crystal  space group  system  method  remark  result
Nd2Ta2O7Cl2  C2/m  -  r2SCAN  -  static dielectric constant ε0 24
Ba3SrSb2O9  P-1  holes  r2SCAN+SOC  The holes are so heavy that they may hop rather than move in bands, which the calculation assumes  thermopower at 900 K for a doping level of 1e+18 cm⁻³ 832 μV/K; thermopower at 900 K for a doping level of 1e+19 cm⁻³ 633 μV/K; thermopower at 900 K for a doping level of 1e+20 cm⁻³ 435 μV/K; thermopower at 900 K for a doping level of 1e+21 cm⁻³ 239 μV/K
MgSeO3  Pnma  at 300 K  r2SCAN  -  κ_lat 6.2 W/(m K); lattice thermal conductivity κl in the absence of isotopic disorder 6.3 W/(m K); κL at 100 nm grain size 4.6 W/(m K); phononic thermal diffusivity 2.2 mm²/s; CV 2.75 MJ/(m³ K); heat-capacity-weighted anharmonic phonon linewidth as a percentage of frequency 1.8
pyrargyrite (silver thioantimonite)  -  hole-type charge carriers  HSE06+SOC  -  (S²σ/τ)_max at T = 300 K 3.1 ×10¹⁰ W/(m K² s); (S²σ/τ)_max at T = 600 K 8.4 ×10¹⁰ W/(m K² s); (S²σ/τ)_max at T = 900 K 15 ×10¹⁰ W/(m K² s)
Cd2ZnSe3  Imm2  -  r2SCAN+rVV10  -  phonon free energy Fph(50 K) 23 meV per atom; phonon free energy Fph(100 K) 17 meV per atom; phonon free energy Fph(200 K) -9 meV per atom; phonon free energy Fph(298 K) -45 meV per atom; phonon free energy Fph(600 K) -202 meV per atom; phonon free energy Fph(1000 K) -470 meV per atom
InGeO3  P-31m  -  r2SCAN  -  averaged In self-IFC 282 N/m; averaged Ge self-IFC 439 N/m; averaged O self-IFC 222 N/m
La4Te3S4  C2/m  conduction-band electrons  r2SCAN+SOC  -  thermopower at 600 K for a doping level of 1e+18 cm⁻³ -697 μV/K; thermopower at 600 K for a doping level of 1e+19 cm⁻³ -499 μV/K; thermopower at 600 K for a doping level of 1e+20 cm⁻³ -300 μV/K; thermopower at 600 K for a doping level of 1e+21 cm⁻³ -94 μV/K
BaTaVO6  P3  -  r2SCAN  -  hole Fröhlich parameter αh 4.26; binding energy E_pol of a hole polaron 269 meV; h⁺ polaron eff. mass 5.9 m0; average ħω_LO 59 meV
Ba2NbF8  Cm  -  r2SCAN  -  Nb–F nearest-neighbor distance 1.99 Å; Ba–F nearest-neighbor distance 2.61 Å
double perovskite La2MgHfO6  -  conduction-band electrons  r2SCAN+SOC  -  thermopower at 300 K for a doping level of 1e+18 cm⁻³ -721 μV/K; thermopower at 300 K for a doping level of 1e+19 cm⁻³ -522 μV/K; thermopower at 300 K for a doping level of 1e+20 cm⁻³ -325 μV/K; thermopower at 300 K for a doping level of 1e+21 cm⁻³ -132 μV/K
Mg4Se3S  Pmn21  -  r2SCAN+rVV10  -  ΔHf -1.5 eV per atom
copper thiophosphate (Cu3PS4)  I-42m  -  r2SCAN  -  ν of the strongest IR band 447 cm^-1; absolute infrared intensity of the most intense band 1145 km/mol; total IR intensity 1921 km/mol; ωLO,max 489 cm^-1